Computed values

| Compound | Symmetry | Functional | Result |
|---|---|---|---|
| AgAuZn2 | Fm-3m | r²SCAN | formation energy from the elements -0.16 eV atom⁻¹ |
| Ce3PbB | Pm-3m | r²SCAN | compression modulus 26 GPa |